Calculated properties

crystal; space group; case; functional; remark; result
Nb; Im-3m; dissolved K; r²SCAN; this method missed its lab check on differences between solutes; activation energy for vacancy-mediated diffusion at equilibrium, referenced to the most stable site 2.66 eV
bare Ir(111); -; band of the antisymmetric C-H stretch of CH3 bonded to C (4 modes per cell) at the reacting site before the step ZnEt* → Zn* + Et* (earlier: ZnEt2 dissociates at its bond to Et), 1.0 nm² cell; r²SCAN+rVV10; "such values missed their lab check in r2SCAN+rVV10; noisy force constants"; "intensity-weighted band center in the harmonic approximation 3033 cm⁻¹; anharmonicity-corrected wavenumber (Morse model) 2901 cm⁻¹; harmonic wavenumber after deuteration (H → D) 2243 cm⁻¹"
4H-carborundum; P6₃mc, No. 186; C(Si)–Al(Si), charge-state-specific ground-state geometry; HSE; not checked against measurements; "ΔE_f (q = 0) at a hydrostatic volume change ΔV/V_0 = -1.5% -141 meV; ΔE_f (q = 0) at a hydrostatic volume change ΔV/V_0 = +1.5% 134 meV; ΔE_form (-2% biaxial strain, (001) plane, q = 0) -401 meV; ΔE_form (+2% biaxial strain, (001) plane, q = 0) 298 meV; change in defect formation energy at -1% strain under uniaxial stress along [100] for charge state 0, most favorable orientation -114 meV; change in defect formation energy at +1% strain under uniaxial stress along [100] for charge state 0, most favorable orientation 49 meV"
α-aluminium oxide; -; vanadium substitutional on Al, charge -1, spin 3/2, about C3 symmetry, nucleus: V with 6 O at 2.03 to 2.08 Å, part of the defect and with the most spin; DD-PBE0 on HSE06 geometries; not checked against measurements; eQV_zz/h (⁵¹V) -0.56 MHz
bare AlN(10-10); -; F atom (bonded to Al of the surface) of reacted BF3 (split into BF2 (on Al and N) and F (on Al)), coverage 1.08 per nm²; r²SCAN on r²SCAN+rVV10 geometries; other products may be lower; "atoms-in-molecules (AIM) charge on F in the ground state -0.86 e; final-state Bader charge of F, including the core-hole charge -0.01 e; core-hole-induced increase in the adsorbate's Bader electron count (overestimates CT) 0.13"
cubic Al₃Lu; Pm3̄m, No. 221; Vac(Al)–Oᵢ, in a hole beside the vacant site; LAK + defect scattering theory; "not checked against measurements; another form may be the real one"; residual resistivity per atomic percent in the dilute limit 18.4 μΩ cm per at.%
β-trisilicon tetranitride; -; Hᵢ–Vac(N), 3-fold Si-coordinated N site, mean distance 1.74 Å, total magnetic moment 0 μB for q = 0 and 1 μB for q = -1, metastable configuration for q = 0; r²SCAN; "one charge is never the lowest (negative U); from an extrapolated curve; such barriers missed their lab check, and real ones can be far lower"; E_b,n (classical, CC diagram, q = 0 before capture) 0.06 eV
amorphous mixed oxide of indium, gallium and zinc in the atomic proportions 1:3:6; -; "Zn atom (bonded to 4 O; 3.08 Å from the defect) at an O vacancy (charge 0; the missing O was bonded to 2 Ga and 1 Zn; nearest metals Ga at 1.0 Å, Ga at 2.0 Å, Zn at 2.4 Å, Zn at 3.1 Å and Zn at 3.6 Å)"; HSE06 on r²SCAN geometries; "such values missed their lab check; a learned potential made the glass"; electric quadrupole interaction constant C_Q(⁶⁷Zn) -21.2 MHz
initially clean SrO-terminated tetragonal SrTiO₃(001) slab with 9.9 HF per square nanometre adsorbed; -; cell area 1.21 nm²; HSE06//r²SCAN+rVV10; a rebuilt layer, which a real surface needn't reach; shift of the vacuum level from the unmodified surface, relative to the potential deep in the slab 2.58 eV
N/Ru(101̄1) penetration TS; -; Γ_N = 4.5 nm⁻² (3 atoms per cell), only the most weakly bound adatom displaced, between the most stable site 0–2.15 Å deep and the most stable site 2.15–4.3 Å deep; rev-vdW-DF2; -; "vertical position of N above the clean surface's outermost atoms -2.92 Å; N–Ru nearest-neighbour distance 1.84 Å; shortest distance from this nitrogen atom to another nitrogen atom of the layer 4.02 Å; N Bader charge -0.92 e"
amorphous In-Zn-O with In:Zn = 2:1; -; "O atom (bonded to 3 In and 1 Zn; 2.86 Å from the defect) at an O vacancy holding one H (charge +1; as H on metal; the missing O was bonded to 3 In and 1 Zn; nearest metals In at 2.0 Å, Zn at 2.2 Å, In at 2.2 Å, In at 2.7 Å and Zn at 3.3 Å)"; r²SCAN; "not checked against measurements; a learned potential made the glass; without the cell's charged background, about 0.2 eV higher per unit of positive charge; with the core hole its sign may differ"; "initial-state O 1s binding energy relative to the average for oxygen in the defect-free film -0.47 eV; initial-state O 1s core-level shift (CLS) from the same atom's binding energy in the pristine structure 0.11 eV"
cubic metallic rhodium; Fm3̄m, No. 225; (111) cleavage through a layer of substitutional Os on Rh sites, osmium sheet concentration 4.0/nm², equivalent to 1 in every 4 primitive planar cells, neutral supercell, split at an interlayer distance of 2.19 Å; PBEsol on rescaled r²SCAN geometries; "not checked against measurements; may be of another magnetic state"; "change in the work of rigid separation from the pure host value, per osmium atom 0.46 eV; rigid-block cohesive strength estimated at the separation of maximum traction in r2SCAN 40.3 GPa; relative shift of the maximum traction from the pure-crystal value, estimated at the opening of maximum traction in r2SCAN 6.4 %"
interface model of monoclinic HfO₂(001) on a-SiO₂; -; "Hf atom (bonded to 7 O at 2.04 to 2.48 Å; 4.6 Å from the defect's centre; 1.2 Å into the monoclinic HfO2 from the interface) at interstitial H (charge +1; 0.6 Å into the amorphous SiO2 from the interface) in a stack"; HSE06 ΔSCF; "atoms' shifts narrowly missed their lab check; one small model of the interface; the frozen core made Hf's shifts 21% too large in test molecules"; Hf 4f binding energy shift with respect to the same atom without the defect 0.31 eV
tetragonal tungsten silicide; I4/mmm, No. 139; Si excess of 0.2 at.%; PBEsol + dilute-defect thermodynamics; "the same calculation in r2SCAN missed its lab check on diffusion in compounds; may not be converged with the cell's size"; "effective activation energy of Si vacancy diffusion along the c axis at 300 °C (formation + migration) 4.20 eV; effective activation energy of W vacancy diffusion along the c axis at 300 °C (formation + migration) 7.48 eV; apparent activation energy for diffusion parallel to c by the Si interstitial mechanism at 300 °C, formation and migration energies combined 7.23 eV"
BaTiO₃ (perovskite, 8 f.u.) with 1 Zn-for-Ti and 2 Ta-for-Ti substitutions; -; stress-free monoclinic Cm phase, most stable ordering found, pseudocubic frame with a ≤ b ≤ c; r²SCAN+rVV10; "not checked against measurements; includes local shifts around the defects"; "polar displacement parallel to a averaged over titanium sites 0.060 Å; polar displacement parallel to b averaged over titanium sites 0.106 Å; mean polar displacement Δ_Ti along c 0.106 Å"
As dangling bond (backed by two Ga and one As) with S in place of the As near the interface of Al2O3 on As-terminated GaAs(001); -; 1.2 Å into GaAs from its As-terminated (001) underside, which forms interface 2 with Al₂O₃; TASK; "one site in one model; shallow levels aren't counted"; "thermodynamically stable charge state for E_F at the GaAs valence band maximum 0.00 e; stable charge state for the Fermi level at the GaAs conduction band minimum -2 e"
step MoOCl₄* + Al* → MoOCl₃* + AlCl* on Mo(110) with a preadsorbed Al coverage of 14.3 nm⁻²; -; A = 1.12 nm²; r²SCAN+rVV10//rev-vdW-DF2; "the same calculation in rev-vdW-DF2 missed its lab check on clean surfaces' barriers; it may split as it lands; only an estimate, as no saddle converged"; reaction barrier referenced to the separately adsorbed reactants 1.04 eV
interstitial O in amorphous In-Ga-Zn oxide (In:Ga:Zn = 1:1:2); -; at a site where it rests at charge 0 as a peroxide ion, with O bonded to Zn at 1.97 Å, In at 2.17 Å, and O bonded to Zn at 2.06 Å, Zn at 2.06 Å, Zn at 2.41 Å; HSE; "a learned potential made the glass; not checked against measurements, and a related check on crystals missed; a single hole may be bound too weakly; one site in one model"; effective electron correlation energy (U) -1.02 eV
amorphous In-Ga-O with In:Ga = 1:2; -; O atom (bonded to 3 Ga at 1.88 to 1.96 Å), quenched sample no. 5, free of defects; LAK on r²SCAN geometries; "such values missed their lab check; a learned potential made the glass"; ¹⁷O quadrupole coupling constant (C_Q) 4.30 MHz
monoclinic indium gallium zinc oxide; P2/m, No. 10; W(In)–Mg(Zn), Ga and Zn ordered in rows, charge +1, spin 1, on the In site with 6 O at a mean 2.19 Å, about C1 symmetry, nucleus: Zn with 4 O at 1.96 to 2.04 Å, 3.55 Å from the atom with the most spin; HSE; "sensitive to the k-mesh; the isotropic part lacks core polarization"; "⁶⁷Zn principal hyperfine coupling constant (smallest in magnitude) 2.72 MHz; principal component of A(⁶⁷Zn) with the second-largest absolute value 2.78 MHz; largest-magnitude principal value of the ⁶⁷Zn hyperfine tensor 3.27 MHz"
bare monoclinic ZrO2(-111); -; Ta atom (bonded to 5 Cl, and to O of the surface) of intact adsorbed TaCl5, coverage 0.75 per nm²; PBEsol ΔSCF on r²SCAN+rVV10 geometries; "not checked against measurements; less sure for a transition metal in a compound"; tantalum 4f7/2 core-electron binding energy shift (ΔCEBE) from Ta bonded to 5 Cl in gaseous TaCl₅ -1.94 eV
hydroxylated anatase TiO2(001), with 4.7 terminal OH per nm²; -; "surface O atom (bonded to H and Ti, and to Hf of the adsorbate; 0.3 Å above the adsorbate-free surface's top heavy atom) beside intact adsorbed HfF4, coverage 0.78 per nm²"; HSE06 ΔSCF on r²SCAN+rVV10 geometries; "its lab check passed, but had no case like this; the real surface's full reconstruction is left out"; "E_B(O 1s) (adsorbate-free surface E_vac = 0, calibrated to one experimental line) 537.43 eV; binding energy offset of the oxygen 1s photoemission peak from the substrate's own peak 1.67 eV"
gaseous Ti(allyl)Cl3; -; name: (allyl)trichlorotitanium; binary-encounter-Bethe (BEB) theory on G0W0 levels//ωB97X-D3(BJ); not checked against measurements; "total electron-impact ionization cross section at 70 eV 21.7 Å²; total electron-impact ionization cross section at 100 eV 20.9 Å²; total electron-impact ionization cross section at 200 eV 16.4 Å²; total electron-impact ionization cross section at 500 eV 9.48 Å²; total electron-impact ionization cross section at 1000 eV 5.72 Å²"
monoclinic P21/c Hf₀.₅Zr₀.₅O₂ with 3.12% cation-site Be doping and 1.56% of O sites vacant for charge compensation; -; film constrained in plane to the (111) net of the polar phase, biaxially strained by 0%, own lowest-energy orientation, alloy modeled by one Zr₁₆Hf₁₅BeO₆₃ SQS; DFT-LDA; "not checked against measurements; the monoclinic phase is strongly distorted"; energy relative to the polar orthorhombic Pca2_1 film 47.5 meV per formula unit